We ran DFT (LDA) on LaFeSi3 in I4mm and found that its DOS near EF (about ±0.2 eV) is 0.456 states/eV per atom.

We ran DFT-HSE06 on LaCuAlSi2 (lanthanum copper aluminum silicide) in #119 and found that its DOS near EF (about ±0.2 eV) is 0.339 states/eV per atom.